Relaxed structures from a DFT study of the reaction Al(CH3)2Cl* → Al(CH3)Cl* + CH3* on Al/Co-terminated CoAl(110) precovered with 3.3 PF3 per nm²

They can include metastable forms and reference structures, such as a clean host or a free molecule. Learned potentials proposed many of the starting structures, and made any amorphous part.

A slab (Al32Co32F9P3), relaxed in rev-vdW-DF2 with the first 32 atoms held:
76
Lattice="9.8332 0 0 -3.2777 9.2708 0 0 0 25" pbc="T T F"
Al 0 0 6
Co 2.458 0 6
Al 4.917 0 6
Co 7.375 0 6
Co -0.819 2.318 6
Al 1.639 2.318 6
Co 4.097 2.318 6
Al 6.555 2.318 6
Al -1.639 4.635 6
Co 0.819 4.635 6
Al 3.278 4.635 6
Co 5.736 4.635 6
Co -2.458 6.953 6
Al 0 6.953 6
Co 2.458 6.953 6
Al 4.917 6.953 6
Co 0.819 1.159 8.007
Al 3.278 1.159 8.007
Co 5.736 1.159 8.007
Al 8.194 1.159 8.007
Al 0 3.477 8.007
Co 2.458 3.477 8.007
Al 4.917 3.477 8.007
Co 7.375 3.477 8.007
Co -0.819 5.794 8.007
Al 1.639 5.794 8.007
Co 4.097 5.794 8.007
Al 6.555 5.794 8.007
Al -1.639 8.112 8.007
Co 0.819 8.112 8.007
Al 3.278 8.112 8.007
Co 5.736 8.112 8.007
Al 0.002 0.004 10.022
Al 4.916 0.002 10.025
Al 1.641 2.321 10.003
Co 4.101 2.315 9.986
Al 6.552 2.316 10.025
Co 8.996 2.334 10.006
Al -1.637 4.636 10.024
Co 0.816 4.638 9.985
Al 3.275 4.631 10.002
Co 5.754 4.62 10.006
Al 0 6.949 10.024
Al 4.913 6.949 10.02
Co 2.438 6.965 10.006
Co 7.359 6.965 10.008
Co -0.799 9.259 10.006
Co 4.113 9.26 10.008
Co 0.833 1.179 11.916
Co 5.733 1.154 11.936
Co 2.459 3.476 11.938
Co -0.823 5.791 11.934
Co 4.079 5.769 11.914
Al 8.206 1.167 12.05
Al 6.54 5.794 12.047
Al -1.637 8.127 12.049
Al 3.28 8.098 12.047
Al 3.266 1.189 12.101
Al 0.034 3.475 12.098
Al 4.888 3.477 12.101
Co 7.375 3.476 12.117
Al 1.649 5.765 12.099
Co 0.815 8.107 12.116
Co 5.733 8.109 12.117
P 7.401 3.516 14.162
P 0.837 8.119 14.163
P 5.75 8.15 14.164
F 8.415 0.123 14.945
F 7.079 4.866 14.94
F 2.22 8.135 14.948
F 3.442 0.035 14.976
F 6.428 2.59 15.004
F -1.106 3.169 14.966
F 0.18 6.935 14.986
F 5.021 7.03 15.01
F -2.705 8.108 14.956
